Q: What does harmonic transition-state theory on optB88-vdW//rev-vdW-DF2 give for the surface reaction Ir(CH2CHCH2)(CO)2_ads → Ir(CH2CHCH2)(CO)_ads + CO_ads at the Al/Ir-terminated (110) surface of IrAl (remark: the same calculation in rev-vdW-DF2 missed its lab check on barriers)?
A: The log10 of the forward rate constant in s⁻¹ (200 °C) is 10.2, the log10 of the forward rate constant in s⁻¹ (300 °C) is 10.7, the log10 of the forward rate constant in s⁻¹ (400 °C) is 11.0 and the log10 of the backward rate constant in s⁻¹ (300 °C, per site at unit coverages) is 5.5.

Task: estimate the r²SCAN+rVV10//rev-vdW-DF2 result for the reaction Ru(EtCp)* + O* → Ru* + cyclo[C(CH2CH3)CHCH(O)CHCH]* on Ru(10-11) (remark: the same calculation in rev-vdW-DF2 missed its lab check; the path may rise further; only an estimate, as no saddle converged).
Answer: activation barrier from the separately adsorbed reactants 2.04 eV

Task: estimate the optB88-vdW//rev-vdW-DF2 result for CNH(a) → NH(a) + C(a), CoSi(100), Co/Si termination (remark: the same calculation in rev-vdW-DF2 missed its lab check).
Answer: activation barrier from the adsorbed reactant 1.96 eV

Q: What does LAK ΔSCF on r²SCAN geometries give for a Ga atom (neighbours O at 1.86, 1.89 and 1.90 Å; H at 1.53 Å; nearest metal In at 2.96 Å; 1.53 Å from the defect) at an O vacancy holding two H (charge 0; as two H on metals; the missing O was bonded to 3 In and 1 Ga; nearest metals Ga at 1.9 Å, In at 2.3 Å, In at 2.6 Å, In at 2.6 Å and Ga at 3.3 Å) in amorphous 2:1:2 indium-gallium-zinc oxide (remark: not checked against measurements; a learned potential made the glass)?
A: The core-level Ga 2p binding-energy shift (relative to its element's mean in the defect-free film) is 0.23 eV.

Task: estimate the scalar-relativistic ωB97M-V result for the Zn + Ta system (two neutral atoms in free space) (lowest electronic state found, spin-unrestricted) (remark: unlike r2SCAN's).
Answer: net number of unpaired spins (2 Å apart) 3, net number of unpaired spins (2.2 Å apart) 3, net number of unpaired spins (2.4 Å apart) 3 and net number of unpaired spins (2.6 Å apart) 3

Q: What does DFT-LDA give for wz-AlN:Sc (16.7 at.% of cations) with Sc in unbroken [0001] columns (stress-free, Al40Sc8N48 cell, lowest unconstrained path found for polarization reversal in 48 formula units) (remark: not checked against measurements)?
A: The switching barrier is 81.2 meV per formula unit.

Q: What does rev-vdW-DF2 give for atomic hydrogen adsorbed on rhodium (111) with hydrogen preadsorbed at 7.6 atoms/nm² (1.57 nm² cell)?
A: The net Bader charge on the adsorbate is -0.15 e, the work function change on adsorption is -0.01 eV and the highest harmonic wavenumber of the adsorbate is 1128 cm-1.

Q: What does r²SCAN+rVV10 give for the reaction ZrCl4 → ZrCl3* + Cl* (dissociative adsorption) on bare Si(100), with buckled dimers (p(2×2)) (1.18 nm² cell)?
A: The zero-point correction to the adsorption energy before reaction is 0.04 eV and the zero-point correction to the reaction energy (from the separated reactants to the product) is 0.04 eV.

Q: What does RPBE//rev-vdW-DF2 give for Al(N(CH3)2)Cl2(ads) on gamma-TiAl(110) (Al-terminated) (remark: the same calculation in rev-vdW-DF2 missed its lab check)?
A: The adsorption energy (negative if bound) is -1.33 eV and the formation energy (against Al(s), CH4(g), NH3(g), HCl(g) and H2(g)) is -1.31 eV.

Task: estimate the LAK on r²SCAN geometries result for the O atom (of those within 4 Å) whose 1s level changes most at an O vacancy holding one H (charge +1) in amorphous In-Ga-Zn oxide (In:Ga:Zn = 2:3:1) (remark: such values missed their lab check; a learned potential made the glass; some sites include a lasting rearrangement of the glass).
Answer: size of the quadrupole coupling C_Q of ¹⁷O (mean over 6 sites) 5.06 MHz, size of the quadrupole coupling C_Q of ¹⁷O (lowest of 6 sites) 4.42 MHz, size of the quadrupole coupling C_Q of ¹⁷O (highest of 6 sites) 5.61 MHz and scatter (1σ) of the size of the quadrupole coupling C_Q of ¹⁷O (over 6 sites) 0.40 MHz

Task: estimate the r2SCAN meta-GGA result for H interstitial defect in amorphous Ga2O3 (charge +1, as a hydroxyl whose O is bonded to Ga at 1.88 Å, Ga at 1.94 Å, with the next O 2.17 Å from H) (remark: a learned potential made the glass; this method's wavenumbers just missed their lab check).
Answer: harmonic O-H stretch wavenumber 3550 cm-1, O-H bond length 0.976 Å and Bader charge of H 0.63 e

Task: estimate the rev-vdW-DF2 result for CH3CHCH2 on the Si-terminated (110) surface of Mo3Si.
Answer: zero-point energy change on adsorption 0.03 eV, net Bader charge on the adsorbate -0.61 e, work function change on adsorption (one adsorbate per 1.35 nm²) -0.32 eV and highest harmonic wavenumber of the adsorbate 3011 cm-1

Q: What does r2SCAN meta-GGA give for an extra O atom in amorphous Mo2C (mean over cells, most stable site half filled in equilibrium with ideal triplet O2 gas) (remark: not checked against measurements; a learned potential made the glass)?
A: The log10 of the gas pressure in bar (25 °C) is -76.3, the log10 of the gas pressure in bar (100 °C) is -59.0 and the log10 of the gas pressure in bar (400 °C) is -28.4.

Task: estimate the HSE06-D3(BJ)//r²SCAN+rVV10 result for the reaction C6H5S* + H2 → PhSH + H* at a full inhibitor layer of benzenethiol (bound by PhSH + OH* → C6H5S* + H2O; 2.7 per nm²) on OH-terminated amorphous Al2O3 (7.2 OH nm⁻²) (1.11 nm² cell) (remark: r2SCAN+rVV10 missed its lab check on layers' densities and losses; a higher saddle may lie on the way; includes a surface proton's move; one patch of a glass that a learned potential made; other bonds change too; the reference surface relaxed to a lower form; the slab has a lower form).
Answer: activation barrier (from the adsorbed state) 1.24 eV

Q: What does r2SCAN meta-GGA give for interfacial C in the Cu(111)/Si3N4(0001) coincidence interface (beta polymorph of Si3N4) (one solute atom per 0.50 nm², matched at 9:1 surface cells, rotated by 0°, Si3N4 strained by -0.3% and -0.3%) (remark: this method missed its lab check; an idealized interface, with no sites tried inside the Si3N4; the conductor would break within itself first; the fracture surfaces are metastable)?
A: The Rice-Wang change in the work of separation per solute atom (negative if embrittling) (solute on the Cu fracture surface) is 0.51 eV and the change in the work of separation per area (solute on the Cu fracture surface) is 0.16 J/m².

Q: What does PBEsol + Landauer transport give for Cu substituting for Al at the (211) twin boundary in θ-CuAl2 (1.36 solute atoms per nm²) (remark: the same calculation in r2SCAN missed its lab check on pure metals' clean boundaries; may include another fault beside the boundary; may not be converged)?
A: The specific resistance added to the clean boundary's is 0.084 fΩ m², the specific resistance is 0.951 fΩ m², the mean electron reflection probability is 48.4 % and the Landauer conductance per area is 0.5089 ×10¹⁵ S/m².